Calculated properties

r2SCAN run on orthorhombic GaInPbO4 (Imma, #74) (remark: doubtful: the cell and its end members may not have kept one structure) finished: E_mix (ref. PbIn2O4 and PbGa2O4, both Fd-3m) = -22.12 meV atom⁻¹